amorphous In-Zn oxide (In:Zn = 1:3), metal atom (of those within 4 Å) whose 1s level changes most at interstitial H (charge +1) | LAK on r2SCAN geometries (remark: such values missed their lab check; a learned potential made the glass; some sites include a lasting rearrangement of the glass) | size of the quadrupole coupling C_Q of ⁶⁷Zn (mean over 25 sites where that is Zn): 27.4 MHz | size of the quadrupole coupling C_Q of ⁶⁷Zn (lowest of 25 sites where that is Zn): 7.8 MHz | size of the quadrupole coupling C_Q of ⁶⁷Zn (highest of 25 sites where that is Zn): 57.5 MHz | scatter (1σ) of the size of the quadrupole coupling C_Q of ⁶⁷Zn (over 25 sites where that is Zn): 14.7 MHz | size of the quadrupole coupling C_Q of ⁶⁷Zn (mean over the 5 sites where it's bonded to 3 O): 50.7 MHz | size of the quadrupole coupling C_Q of ⁶⁷Zn (mean over the 20 sites where it's bonded to 4 O): 21.5 MHz